When the ligand dissociation step Ir(hfac)(CO)(a) → Ir(CO)(a) + hfac(a) at the (111) face of Ir (hfac: hexafluoroacetylacetonate) is calculated with harmonic transition-state theory on rev-vdW-DF2 (remark: this method missed its lab check on barriers; DFT didn't follow the whole path), the 200 °C forward rate constant, log10(k/s⁻¹) is 5.7, the 300 °C forward rate constant, log10(k/s⁻¹) is 6.9, the 400 °C forward rate constant, log10(k/s⁻¹) is 7.8 and the common logarithm of the rate constant of the back reaction in s⁻¹ per site, at 300 °C and unit coverages is 8.9.
When CH2CC(a) → CHCC(a) + H(a) on the Ru(10-11) facet is calculated with harmonic transition-state theory on RPBE//rev-vdW-DF2, the 200 °C forward rate constant, log10(k/s⁻¹) is 8.2, the 300 °C forward rate constant, log10(k/s⁻¹) is 9.1, the 400 °C forward rate constant, log10(k/s⁻¹) is 9.7 and the common logarithm of the rate constant of the back reaction in s⁻¹ per site, at 300 °C and unit coverages is 6.7.
When the elementary step CH3C(CH2)(CH3)N* + * → CH3C(CH3)N* + CH2* on Al-terminated Al3Ta(110) is calculated with harmonic transition-state theory on rev-vdW-DF2 (remark: this method missed its lab check on barriers), the 200 °C forward rate constant, log10(k/s⁻¹) is 3.7, the 300 °C forward rate constant, log10(k/s⁻¹) is 5.4, the 400 °C forward rate constant, log10(k/s⁻¹) is 6.6 and the common logarithm of the rate constant of the back reaction in s⁻¹ per site, at 300 °C and unit coverages is 3.7.
We ran harmonic transition-state theory on optB88-vdW//rev-vdW-DF2 on the reaction TaF* → Ta* + F* on N-terminated ε-TaN(10-11) (remark: the same calculation in rev-vdW-DF2 missed its lab check on barriers) and found that its 200 °C forward rate constant, log10(k/s⁻¹) is -1.5, its 300 °C forward rate constant, log10(k/s⁻¹) is 0.9, its 400 °C forward rate constant, log10(k/s⁻¹) is 2.6 and its common logarithm of the rate constant of the back reaction in s⁻¹ per site, at 300 °C and unit coverages is 6.5.
We ran harmonic transition-state theory on optB88-vdW//rev-vdW-DF2 on the reaction cyclo[CH(SiH3)CHCHCHCH]* → cyclo[CH(SiH2)CHCHCHCH]* + H* on Si-terminated hexagonal MoSi2(10-11) (remark: the same calculation in rev-vdW-DF2 missed its lab check on barriers; the saddle is mainly another motion than the bond's breaking) and found that its 200 °C forward rate constant, log10(k/s⁻¹) is 4.4, its 300 °C forward rate constant, log10(k/s⁻¹) is 5.6, its 400 °C forward rate constant, log10(k/s⁻¹) is 6.5, its common logarithm of the rate constant of the back reaction in s⁻¹ per site, at 300 °C and unit coverages is 0.4 and its base-10 logarithm of the reactive sticking coefficient at 300 °C is -2.2.
We ran harmonic transition-state theory on RPBE//rev-vdW-DF2 on the conversion of adsorbed AlI3 and adsorbed RhCl3 into adsorbed AlClI3 and adsorbed RhCl2 on Al/Rh-terminated RhAl(110) (remark: close to its periodic image, so may depend on the cell's size; further bonds break past the saddle) and found that its base-10 logarithm of the per-site forward rate constant in s⁻¹ at 200 °C and unit coverages is 5.7, its base-10 logarithm of the per-site forward rate constant in s⁻¹ at 300 °C and unit coverages is 6.8, its base-10 logarithm of the per-site forward rate constant in s⁻¹ at 400 °C and unit coverages is 7.5 and its common logarithm of the rate constant of the back reaction in s⁻¹ per site, at 300 °C and unit coverages is 0.5.
When the surface reaction Al(N(CH3)2)2(ads) + ScCl3(ads) → Al(N(CH3)2)2Cl(ads) + ScCl2(ads) on Al/Sc-terminated Al3Sc(111) is calculated with harmonic transition-state theory on rev-vdW-DF2 (remark: this method missed its lab check on barriers), the base-10 logarithm of the per-site forward rate constant in s⁻¹ at 200 °C and unit coverages is 1.9, the base-10 logarithm of the per-site forward rate constant in s⁻¹ at 300 °C and unit coverages is 3.7, the base-10 logarithm of the per-site forward rate constant in s⁻¹ at 400 °C and unit coverages is 4.9 and the common logarithm of the rate constant of the back reaction in s⁻¹ per site, at 300 °C and unit coverages is 10.6.
We ran harmonic transition-state theory on rev-vdW-DF2 on CH3C(CH3)O(ads) → CH3C(CH2)O(ads) + H(ads) on TiN(100) with mixed N/Ti termination (remark: this method missed its lab check on barriers) and found that its 200 °C forward rate constant, log10(k/s⁻¹) is 4.7, its 300 °C forward rate constant, log10(k/s⁻¹) is 6.3, its 400 °C forward rate constant, log10(k/s⁻¹) is 7.4, its common logarithm of the rate constant of the back reaction in s⁻¹ per site, at 300 °C and unit coverages is 5.3 and its base-10 logarithm of the reactive sticking coefficient at 300 °C is -4.1.
We ran harmonic transition-state theory on rev-vdW-DF2 on the reaction Ni(EtCp)* → Ni(cyclo[C(CHCH3)CHCHCHCH])* + H* on Ni(111) (remark: this method missed its lab check on barriers) and found that its 200 °C forward rate constant, log10(k/s⁻¹) is 5.9, its 300 °C forward rate constant, log10(k/s⁻¹) is 7.1, its 400 °C forward rate constant, log10(k/s⁻¹) is 7.9 and its common logarithm of the rate constant of the back reaction in s⁻¹ per site, at 300 °C and unit coverages is 5.5.
When the elementary step CHCCH* + * → CHC* + CH* on Si-terminated CoSi2(111) is calculated with harmonic transition-state theory on optB88-vdW//rev-vdW-DF2 (remark: the same calculation in rev-vdW-DF2 missed its lab check on barriers), the 200 °C forward rate constant, log10(k/s⁻¹) is -0.7, the 300 °C forward rate constant, log10(k/s⁻¹) is 1.6, the 400 °C forward rate constant, log10(k/s⁻¹) is 3.3 and the common logarithm of the rate constant of the back reaction in s⁻¹ per site, at 300 °C and unit coverages is 10.0.
When the reaction CH2CHCHCCH2* → CH2CCHCCH2* + H* on Mo(111) is calculated with harmonic transition-state theory on optB88-vdW//rev-vdW-DF2 (remark: the same calculation in rev-vdW-DF2 missed its lab check on barriers), the 200 °C forward rate constant, log10(k/s⁻¹) is 8.1, the 300 °C forward rate constant, log10(k/s⁻¹) is 9.0, the 400 °C forward rate constant, log10(k/s⁻¹) is 9.6, the common logarithm of the rate constant of the back reaction in s⁻¹ per site, at 300 °C and unit coverages is 6.3 and the base-10 logarithm of the reactive sticking coefficient at 300 °C is 0.0.
We ran harmonic transition-state theory on rev-vdW-DF2 on the reaction Rh(acac)(cod)* + O* → Rh(cyclo[CCH2CH2CHCHCH2CH2CH])(acac)* + OH* on Rh(211) (acac: acetylacetonate, cod: 1,5-cyclooctadiene) (remark: this method missed its lab check on barriers) and found that its base-10 logarithm of the per-site forward rate constant in s⁻¹ at 200 °C and unit coverages is 3.4, its base-10 logarithm of the per-site forward rate constant in s⁻¹ at 300 °C and unit coverages is 5.2, its base-10 logarithm of the per-site forward rate constant in s⁻¹ at 400 °C and unit coverages is 6.4 and its common logarithm of the rate constant of the back reaction in s⁻¹ per site, at 300 °C and unit coverages is -6.3.